{"formula": "the reaction (Cp)* + O* → cyclo[CCHCHCHCH]* + OH* on W(110)", "xc": "harmonic transition-state theory on optB88-vdW//rev-vdW-DF2", "remark": "the same calculation in rev-vdW-DF2 missed its lab check on barriers", "log10(k_f/s⁻¹) at 200 °C, per site at unit coverages": -1.6, "log10(k_f/s⁻¹) at 300 °C, per site at unit coverages": 1.0, "log10(k_f/s⁻¹) at 400 °C, per site at unit coverages": 2.8, "log10 of the reverse rate constant in s⁻¹ at 300 °C, per site at unit coverages": 9.9}
{"formula": "splitting of CCHCH(O)CCC* into co-products CCCCHO* and CHC* on the (110) face of molybdenum", "xc": "harmonic transition-state theory on RPBE//rev-vdW-DF2", "log10 of the rate constant of the forward reaction in s⁻¹ at 200 °C": 9.3, "log10 of the rate constant of the forward reaction in s⁻¹ at 300 °C": 10.0, "log10 of the rate constant of the forward reaction in s⁻¹ at 400 °C": 10.5, "log10 of the reverse rate constant in s⁻¹ at 300 °C, per site at unit coverages": -0.3}
{"formula": "the reaction MoO2Cl2* + SiI3* → MoO2Cl* + SiClI3* on Si-terminated Mo3Si(110)", "xc": "harmonic transition-state theory on r2SCAN+rVV10//rev-vdW-DF2", "remark": "the same calculation in rev-vdW-DF2 missed its lab check on barriers; close to its periodic image, so may depend on the cell's size; further bonds break past the saddle", "log10(k_f/s⁻¹) at 200 °C, per site at unit coverages": 3.4, "log10(k_f/s⁻¹) at 300 °C, per site at unit coverages": 5.0, "log10(k_f/s⁻¹) at 400 °C, per site at unit coverages": 6.2, "log10 of the reverse rate constant in s⁻¹ at 300 °C, per site at unit coverages": 5.0}
{"formula": "CH4* → CH3* + H* on Ni(111)", "xc": "harmonic transition-state theory on r2SCAN+rVV10//rev-vdW-DF2", "remark": "the same calculation in rev-vdW-DF2 missed its lab check on barriers", "log10 of the rate constant of the forward reaction in s⁻¹ at 200 °C": 3.4, "log10 of the rate constant of the forward reaction in s⁻¹ at 300 °C": 4.7, "log10 of the rate constant of the forward reaction in s⁻¹ at 400 °C": 5.6, "log10 of the reverse rate constant in s⁻¹ at 300 °C, per site at unit coverages": 4.6, "reactive sticking coefficient at 300 °C (log10)": -6.5}
{"formula": "dissociation of H from adsorbed BHOC(CH3)(CHC(CH3)(O)), leaving BOC(CH3)(CHC(CH3)(O))* with H* also adsorbed, at Ru(0001)", "xc": "harmonic transition-state theory on optB88-vdW//rev-vdW-DF2", "remark": "the same calculation in rev-vdW-DF2 missed its lab check on barriers", "log10 of the rate constant of the forward reaction in s⁻¹ at 200 °C": 10.5, "log10 of the rate constant of the forward reaction in s⁻¹ at 300 °C": 11.0, "log10 of the rate constant of the forward reaction in s⁻¹ at 400 °C": 11.4, "log10 of the reverse rate constant in s⁻¹ at 300 °C, per site at unit coverages": 10.5}
{"formula": "surface reaction CHOH_ads → CH_ads + OH_ads on Al3Ta(110), Al termination", "xc": "harmonic transition-state theory on rev-vdW-DF2", "remark": "this method missed its lab check on barriers", "log10 of the rate constant of the forward reaction in s⁻¹ at 200 °C": 12.8, "log10 of the rate constant of the forward reaction in s⁻¹ at 300 °C": 12.9, "log10 of the rate constant of the forward reaction in s⁻¹ at 400 °C": 12.9, "log10 of the reverse rate constant in s⁻¹ at 300 °C, per site at unit coverages": -3.4}
{"formula": "C6* ring-to-chain transformation on the (111) surface of rhodium", "case": "chain-C6: a chain of bare carbon atoms, ring-C6: a ring of bare carbon atoms", "xc": "harmonic transition-state theory on RPBE//rev-vdW-DF2", "log10 of the rate constant of the forward reaction in s⁻¹ at 200 °C": 1.9, "log10 of the rate constant of the forward reaction in s⁻¹ at 300 °C": 4.0, "log10 of the rate constant of the forward reaction in s⁻¹ at 400 °C": 5.5, "300 °C reverse rate constant, log10(k/s⁻¹)": -2.5}
{"formula": "the reaction Mo(N(CH3)2)3* → Mo(N(CH3)2)2* + N(CH3)2* on Mo/N-terminated β-Mo2N(001)", "xc": "harmonic transition-state theory on r2SCAN+rVV10//rev-vdW-DF2", "remark": "the same calculation in rev-vdW-DF2 missed its lab check on barriers; the program warned about an electronic state", "log10 of the rate constant of the forward reaction in s⁻¹ at 200 °C": 4.3, "log10 of the rate constant of the forward reaction in s⁻¹ at 300 °C": 5.9, "log10 of the rate constant of the forward reaction in s⁻¹ at 400 °C": 7.0, "log10 of the reverse rate constant in s⁻¹ at 300 °C, per site at unit coverages": 6.3}
{"formula": "reaction (Cp)* → cyclo[CCHCHCHCH]* + H* on Si-terminated tetragonal MoSi2(112)", "xc": "harmonic transition-state theory on RPBE//rev-vdW-DF2", "remark": "the surface itself rearranges", "log10 of the rate constant of the forward reaction in s⁻¹ at 200 °C": 0.5, "log10 of the rate constant of the forward reaction in s⁻¹ at 300 °C": 2.9, "log10 of the rate constant of the forward reaction in s⁻¹ at 400 °C": 4.6}
{"formula": "reaction Ti(CH3CH(CH3)O)2(NH3)* → Ti(CH3CH(CH3)OH)(CH3CH(CH3)O)(NH2)* on N/Ti-terminated TiN(100)", "xc": "harmonic transition-state theory on optB88-vdW//rev-vdW-DF2", "remark": "the same calculation in rev-vdW-DF2 missed its lab check on barriers", "log10 of the rate constant of the forward reaction in s⁻¹ at 200 °C": 1.6, "log10 of the rate constant of the forward reaction in s⁻¹ at 300 °C": 3.4, "log10 of the rate constant of the forward reaction in s⁻¹ at 400 °C": 4.8, "300 °C reverse rate constant, log10(k/s⁻¹)": 11.1}
{"formula": "dissociation step *AlH(CH3)2 → *AlH(CH3) + *CH3 on the (110) facet of IrAl terminated by both Al and Ir", "xc": "harmonic transition-state theory on optB88-vdW//rev-vdW-DF2", "remark": "the same calculation in rev-vdW-DF2 missed its lab check on barriers; a bond is so stretched that an adsorbate may be little more than its pieces; it probably has a faster way to split", "log10 of the rate constant of the forward reaction in s⁻¹ at 200 °C": 7.4, "log10 of the rate constant of the forward reaction in s⁻¹ at 300 °C": 8.1, "log10 of the rate constant of the forward reaction in s⁻¹ at 400 °C": 8.7, "log10 of the reverse rate constant in s⁻¹ at 300 °C, per site at unit coverages": 5.7}
{"formula": "reaction TiHBr3* + H* → TiBr3* + H2* on Al-terminated Al3Ti(110)", "xc": "harmonic transition-state theory on r2SCAN+rVV10//rev-vdW-DF2", "remark": "the same calculation in rev-vdW-DF2 missed its lab check on barriers; the saddle is only one stage's, and another may be higher; DFT didn't follow the whole path", "log10(k_f/s⁻¹) at 200 °C, per site at unit coverages": 4.0, "log10(k_f/s⁻¹) at 300 °C, per site at unit coverages": 5.6, "log10(k_f/s⁻¹) at 400 °C, per site at unit coverages": 6.8}
{"formula": "the reaction Al(C2H5)Br* → Al(C2H5)* + Br* on Al-terminated γ-TiAl(110)", "xc": "harmonic transition-state theory on optB88-vdW//rev-vdW-DF2", "remark": "the same calculation in rev-vdW-DF2 missed its lab check on barriers", "log10 of the rate constant of the forward reaction in s⁻¹ at 200 °C": 11.2, "log10 of the rate constant of the forward reaction in s⁻¹ at 300 °C": 11.4, "log10 of the rate constant of the forward reaction in s⁻¹ at 400 °C": 11.6, "log10 of the reverse rate constant in s⁻¹ at 300 °C, per site at unit coverages": 12.1}
{"formula": "the reaction CH3CHC* → CH2CHC* + H* on Ni/Si-terminated NiSi(111)", "xc": "harmonic transition-state theory on r2SCAN+rVV10//rev-vdW-DF2", "remark": "the same calculation in rev-vdW-DF2 missed its lab check on barriers", "log10 of the rate constant of the forward reaction in s⁻¹ at 200 °C": 0.5, "log10 of the rate constant of the forward reaction in s⁻¹ at 300 °C": 2.7, "log10 of the rate constant of the forward reaction in s⁻¹ at 400 °C": 4.3, "log10 of the reverse rate constant in s⁻¹ at 300 °C, per site at unit coverages": 1.1}
{"formula": "the reaction Ta(NH3)Cl2* → Ta(NH3)Cl* + Cl* on N-terminated ε-TaN(10-11)", "xc": "harmonic transition-state theory on optB88-vdW//rev-vdW-DF2", "remark": "the same calculation in rev-vdW-DF2 missed its lab check on barriers", "log10 of the rate constant of the forward reaction in s⁻¹ at 200 °C": 11.6, "log10 of the rate constant of the forward reaction in s⁻¹ at 300 °C": 11.9, "log10 of the rate constant of the forward reaction in s⁻¹ at 400 °C": 12.1, "log10 of the reverse rate constant in s⁻¹ at 300 °C, per site at unit coverages": 7.8}
{"formula": "reaction Al(C2H5)2(EtCp)* → Al(C2H5)2* + (EtCp)* on Al-terminated RuAl(100)", "xc": "harmonic transition-state theory on rev-vdW-DF2", "remark": "this method missed its lab check on barriers; no saddle, and the path may rise further", "log10 of the rate constant of the forward reaction in s⁻¹ at 200 °C": 11.8, "log10 of the rate constant of the forward reaction in s⁻¹ at 300 °C": 11.9, "log10 of the rate constant of the forward reaction in s⁻¹ at 400 °C": 12.1, "log10 of the reverse rate constant in s⁻¹ at 300 °C, per site at unit coverages": 11.2, "reactive sticking coefficient at 300 °C (log10)": 0.0}